Computed values

Q: What does DFT (LDA) give for rock-salt TiN in Fm-3m?
A: The dimensionless spin-fluctuation-mediated repulsion μₛ is 0.12.

Q: What does AMSET (on r2SCAN's bands) give for Y3O2NS in P6_3mc (wavelength: 266, thickness: 1000, diameter: 30, bias: 2, gap: HSE06, bands: semilocal)?
A: The electron mobility (μe) in the PD is 17.7 cm²/Vs and the hole mobility in the photodiode is 6.6 cm²/Vs.

Task: estimate the DFT-r2SCAN result for CaYOsIr3 in R3m.
Answer: formation enthalpy -0.6 eV atom⁻¹

Q: What does vdW-DF-cx give for 1T-TaSe2 in P-3m1?
A: The formation enthalpy is -0.8 eV atom⁻¹.

Task: estimate the r2SCAN+rVV10, Reuss's bound at 300 K result for InAlO3 in P6_3/mmc.
Answer: Reuss bulk modulus at 300 K from dispersion-corrected r2SCAN 204.4 GPa

Task: estimate the r2SCAN+U result for Hf3V4O16 in I-42d (temperature: 300).
Answer: lattice thermal conductivity along the most conductive direction at 300 K (BTE, r2SCAN+U) 1.80 W/mK, average lattice thermal conductivity of the isotopically pure crystal at 300 K (BTE, r2SCAN+U) 1.73 W/mK, relative weight of four-phonon processes in the scattering of heat-conducting phonons at 300 K (r2SCAN+U Boltzmann transport) 9.6 %, phonon mean free path at 50% cumulative lattice thermal conductivity at 300 K (BTE, r2SCAN+U) 13.1 nm, lattice thermal conductivity along the a axis at 300 K from the Boltzmann transport equation with r2SCAN+U 1.69 W/mK and b-axis κL at 300 K from the phonon BTE with r2SCAN+U 1.69 W/mK

Q: What does rev-vdW-DF2 give for Y3C6Te4 in P-3m1?
A: The cell volume per atom is 22 A^3/atom.

Task: estimate the DFT-HSE06 result for ordered In0.25Al0.75N in Pmn2_1 (temperature: 300, grain: 20).
Answer: phonon thermal conductivity along c at 300 K from Boltzmann transport calculations with the HSE06 hybrid functional 83.68 W/mK

Task: estimate the DFT-r2SCAN result for SrMg3Te4 in P3m1.
Answer: cell volume per atom 35 A^3/atom

Q: What does r2SCANh give for TiTa2O4N2 in P-1?
A: The cell volume per atom is 10 A^3/atom.

Task: estimate the r2SCAN's bands fitted to HSE06's (with spin-orbit coupling) result for γ′-vanadium pentoxide in Pnma (temperature: 900, bands: hse06, carriers: electrons, doping: 19).
Answer: E_CBM − E_VBM of the bands used (HSE06+SOC) 3.01 eV

Task: estimate the DFT-HSE06 result for MgSi2C2 in P6_3/mmc.
Answer: formation enthalpy -0.1 eV atom⁻¹

Q: What does r2SCAN+U give for CuHgF5 in C2/c?
A: The net spin moment is 0.0 Bohr magnetons per atom.

Q: What does DFT-r2SCAN give for Ti2Co2SnSe(113) in P-4m2 (spin-paired calculation)?
A: The surface energy per unit area is 1.9 J/m2.

Q: What does DFT-r2SCAN give for Mg4CdS5 in Cmc21?
A: The computed band gap Eg is 3.5 eV.

Q: What does r2SCAN+rVV10 give for CaLaGa4(10-13) in P6/mmm?
A: The surface energy per unit area is 1.2 J/m2.

Q: What does Boltzmann equation in r2SCAN give for Gd2O3 in R-3c (temperature: 300) (remark: without scattering by spins)?
A: The average κL at 300 K (BTE, r2SCAN) is 10.29 W/mK, the lattice thermal conductivity along the least conductive direction at 300 K (r2SCAN) is 9.10 W/mK and the ratio of κL in the most conductive direction to that in the least conductive at 300 K (Boltzmann transport, r²SCAN) is 1.19.
When Gd2O3 (Ia-3) is measured, the thermal conductivity is 0.1 W/(cm K).

Q: What does r2SCAN+rVV10 give for Zn4Ge3Se10 in I-42d?
A: The bulk modulus is 46 GPa.

Q: What does DFT-r2SCAN give for Y2Sc2Zr2BeB11 in Pm?
A: The formation enthalpy is -0.8 eV atom⁻¹.

Q: What does DFT-r2SCAN give for PrHf2F11 in Ibam?
A: The theoretical density is 5.50 g/cm3 and the decomposition energy ΔEd (compound minus competing phases) is 4 meV per atom.

Q: What does HSE06, on the structure from r2SCAN give for TiGeO4 in Cmmm?
A: The electronic contribution to the relative permittivity at the HSE06 level is 4.88.

Task: estimate the DFT-r2SCAN result for Pt3SeS2 in P4_2/mmc.
Answer: modulus of elasticity in shear 31 GPa and Young's modulus 88 GPa

Q: What does r2SCAN+rVV10 give for MgAl2Te4 in Amm2 (temperature: 300)?
A: The phonon thermal conductivity along the c axis at 300 K from r2SCAN Boltzmann transport calculations is 2.60 W/mK.

Q: What does r2SCAN+rVV10 give for AlIrSe3 in R-3?
A: The net spin moment is 0.0 Bohr magnetons per atom.